DFT results

| formula | space group | system | functional | remark | single-atom (Einstein) wavenumber (stiffest axis, with all other atoms held) [cm-1] |
|---|---|---|---|---|---|
| alpha-quartz SiO2 | P3221 | N on O's site next to Zr on Si's site, charge +1, C1 symmetry, atom: the defect's N, with 1 O, 1 Si and 1 Zr as neighbours | PBEsol at r²SCAN's lattice | the structure may be metastable in r2SCAN | 880 |